Calculated properties

Au₄BrCl₃ (Cmm2, no. 35) by DFT-HSE06 → calculated E_g^dir 2.76 eV, calculated electronic band gap E_g with SOC included 2.71 eV, calculated smallest same-k valence-to-conduction gap with SOC 2.71 eV
Cr₆ScP₄ (P6̄m2, no. 187) by DFT-r2SCAN → DOS at E_F 0.32 per eV per atom
Pt₂CoGe₄ (C2/m, no. 12) by DFT-r2SCAN → second-order elastic constant C11 304 GPa, second-order elastic constant C12 78.2 GPa, second-order elastic constant C13 88.6 GPa, second-order elastic constant C22 159 GPa, second-order elastic constant C23 112 GPa, second-order elastic constant C33 249 GPa
ZnLa (Cmcm, no. 63) by DFT-r2SCAN → hyperbolic bandwidth 0.00 eV, mean interband ε″ (800–2500 nm) 43
MgIn5Sn4 (P4/mmm) by DFT-r2SCAN → real part of the dielectric constant at a wavelength of 633 nm -38, imaginary relative permittivity (2nk) at 633 nm 19
PaAc₂K₂Te₆ (C2/m, no. 12) by r²SCAN+rVV10 → saturation magnetisation μ_0M_s 0.025 T
GaMgBa (P4/nmm, no. 129) by DFT-r2SCAN → calculated band gap 0.00 eV
alpha-MnAs (P63/mmc) by DFT-r2SCAN → EFG V_zz (Mn) -2.62 ×10²¹ V/m², asymmetry parameter η of the Mn EFG tensor 0.02, magnitude of C_Q(Mn) 20.9 MHz, highest nuclear quadrupole resonance frequency of manganese 6.28 MHz, EFG V_zz (As) 1.65 ×10²¹ V/m², asymmetry parameter η of the As EFG tensor 0.09
Na3NbF8 (C2/c) by r²SCAN shifted to the HSE06 gap → index of refraction along b at a wavelength of 589 nm 1.49, index of refraction at 49° to the a-axis for a wavelength of 589 nm 1.52, index of refraction at 589 nm for light polarized 18° from the c-axis 1.53
YMgPt4 (F-43m) by DFT-r2SCAN → Fermi-level DOS including spin-orbit effects 0.46 per eV per atom, cohesive energy per atom with spin-orbit coupling (SOC) 5.35 eV per atom
Mn₂AgRb₃Br₉ (P3̄m1, no. 164) by DFT-r2SCAN → mean Mn spin magnetic moment including the spin polarization it induces 4.49 Bohr magnetons
V6FeRu (Cmmm) by DFT-r2SCAN → V 3d electron count per atom (filled states) 4.0, barycentre of the filled part of the V 3d band referenced to the Fermi energy -1.74 eV, Fe 3d electron count per atom (filled states) 6.8, barycentre of the filled part of the Fe 3d band referenced to the Fermi energy -2.30 eV, Ru 4d electron count per atom (filled states) 7.3, barycentre of the filled part of the Ru 4d band referenced to the Fermi energy -3.40 eV